| Crystal | Symmetry | Case | Theory | E_f [eV] |
|---|---|---|---|---|
| GaBP2 | R3m | neutral P-on-Ga antisite, 28-atom cell, from the pure elements | r2SCAN | 1.76 |
| TaSi₂ | P3₂12 | neutral vacant Ta site, 27-atom supercell, Si-rich conditions | PBEsol | 1.87 |